DFT results

Within HISS, an interstitial O2 molecule in amorphous Ga-Zn oxide (Ga:Zn = 5:1) (Fermi level at the conduction band minimum, against O2 gas) (remark: a learned potential made the glass; not checked against measurements, and a related check on crystals missed; without dispersion) is found to have a site-to-site spread (1σ) in formation energy next to voids for charge state 0 of 0.23 eV, a site-to-site spread (1σ) in formation energy next to voids for charge state -1 of 0.36 eV and a site-to-site spread (1σ) in formation energy next to voids for charge state -2 of 0.34 eV.

Within HSE06 (relaxed in HSE06), one added water molecule (whole or as two hydroxyls) in amorphous InGaZnO4 of low density (5.53 g/cm³) (Fermi level at the conduction band minimum, against water vapour) (remark: a learned potential made the glass; not checked against measurements, and a related check on crystals missed; without dispersion) is found to have a σ(E<sub>f</sub>) over sites next to voids, two-hydroxyl form, q = 0 of 0.35 eV.

one water molecule incorporated either molecularly or dissociatively (two OH) in amorphous GaZnO of composition Ga:Zn = 1:2 (Fermi level at the conduction band minimum, against water vapour) was studied in HISS (remark: a learned potential made the glass; not checked against measurements, and a related check on crystals missed; without dispersion), where its σ(E<sub>f</sub>) over sites next to voids, two-hydroxyl form, q = 0 equals 0.41 eV and its site-to-site standard deviation of the formation energy at void-adjacent sites for the undissociated molecule, q = 0 equals 0.31 eV.

Within DD-PBE0, an interstitial O2 molecule in amorphous In-Zn oxide (In:Zn = 2:1) (Fermi level at the conduction band minimum, against O2 gas) (remark: a learned potential made the glass; not checked against measurements, and a related check on crystals missed; without dispersion) is found to have a site-to-site spread (1σ) in formation energy next to voids for charge state 0 of 0.33 eV.